First-principles data

Task: estimate the r²SCAN result for InCs2Br4Cl in I4mm, No. 107.
Answer: elastic stiffness c44 1.96 GPa, mixing energy relative to Cs2InCl5 and Cs2InBr5 in the I4mm structure 0.435 meV/atom, VRH Poisson's ratio 0.366, longitudinal wave speed c_L in a polycrystal 1.923 km s⁻¹, transverse elastic wave velocity in the polycrystal 0.884 km s⁻¹ and Debye temperature Θ_D from the average sound velocity 86.25 K

Task: estimate the PET-OMat-S (machine-learned potential) result for AlAg4La5 in P4/mmm, No. 123.
Answer: elastic stiffness c44 22.59 GPa, VRH Poisson's ratio 0.311, longitudinal wave speed c_L in a polycrystal 3.353 km s⁻¹, transverse elastic wave velocity in the polycrystal 1.755 km s⁻¹ and Debye temperature Θ_D from the average sound velocity 192.5 K

Task: estimate the PET-OMat-S+D3(BJ) (machine-learned potential) result for CaSrNI in R-3m, No. 166.
Answer: elastic stiffness c44 27.04 GPa, VRH Poisson's ratio 0.249, longitudinal wave speed c_L in a polycrystal 4.419 km s⁻¹, transverse elastic wave velocity in the polycrystal 2.555 km s⁻¹ and Debye temperature Θ_D from the average sound velocity 292.0 K

Task: estimate the PET-OMat-S (machine-learned potential) result for AlZnFe2 in P4/mmm, No. 123.
Answer: elastic stiffness c44 83.67 GPa and VRH Poisson's ratio 0.337

Q: What does HSE give for Ag3RbSe2 in P-3m1, No. 164?
A: The elastic stiffness c44 is 6.10 GPa, the VRH Poisson's ratio is 0.260, the longitudinal wave speed c_L in a polycrystal is 1.940 km s⁻¹, the transverse elastic wave velocity in the polycrystal is 1.104 km s⁻¹ and the Debye temperature Θ_D from the average sound velocity is 113.2 K.

Task: estimate the PET-OMAD-S (machine-learned potential) result for Rh2Mg in P6_3/mmc, No. 194.
Answer: elastic stiffness c44 29.46 GPa, VRH Poisson's ratio 0.360, longitudinal wave speed c_L in a polycrystal 5.431 km s⁻¹, transverse elastic wave velocity in the polycrystal 2.543 km s⁻¹ and Debye temperature Θ_D from the average sound velocity 341.9 K

Q: What does PET-OMat-S (machine-learned potential) give for Ni2RhSc3 in P4/mmm, No. 123?
A: The elastic stiffness c44 is 48.68 GPa, the VRH Poisson's ratio is 0.318, the longitudinal wave speed c_L in a polycrystal is 5.390 km s⁻¹, the transverse elastic wave velocity in the polycrystal is 2.783 km s⁻¹ and the Debye temperature Θ_D from the average sound velocity is 366.4 K.

Task: estimate the GGA-PBEsol result for Hf5Fe4Zn in P4/mmm.
Answer: elastic stiffness c44 65.77 GPa, VRH Poisson's ratio 0.308, longitudinal wave speed c_L in a polycrystal 4.601 km s⁻¹, transverse elastic wave velocity in the polycrystal 2.424 km s⁻¹ and Debye temperature Θ_D from the average sound velocity 324.5 K